Calculations on the (101) surface of Ni5Cu (P4/mmm) (4.8 Å film) with PET-OMat-S (machine-learned potential) yield an E_surf of 2.3 J/m2. Calculations on the (100) surface of Au3Cu (I4/mmm) (9.9 Å film) with HSE12s (remark: doubtful: it includes the strain energy of another functional's geometry) yield an E_surf of 1.0 J/m2. Calculations on the (11-20) surface of Al2PAs (R-3m) (9.0 Å film) with PET-OMAD-S (machine-learned potential) yield an E_surf of 0.9 J/m2. With WC, we obtain for the (110) surface of TiMnRhCo (F-43m) (8.4 Å film) (remark: doubtful: it includes the strain energy of another functional's geometry) an E_surf of 2.3 J/m2. With SevenNet-0 (machine-learned potential), we obtain for the (110) surface of Ag2HgGeS2Te2 (Fmm2) (9.0 Å film) (remark: doubtful: the cells may differ in a second way, such as a distortion that only some of them made, so their differences needn't come from the stated change) an E_surf of 0.2 J/m2. With GGA-PBEsol, we obtain for the (101) surface of ZrPd2Zn2 (P4/mbm) (10.6 Å film) (remark: doubtful: the cell, or its vacuum, may be too small for this result) an E_surf of 1.7 J/m2. Calculations on a (10-11)-oriented surface of rhombohedral Ag2 As2 Ca1 Li2 (R-3m, no. 166) (d_slab = 7.5 Å) with GGA-PBEsol yield an E_surf of 0.9 J/m2. Calculations on the (100) surface of Pd2CuIn (I4/mmm) (4.1 Å film) with GGA-PBEsol yield an E_surf of 1.5 J/m2.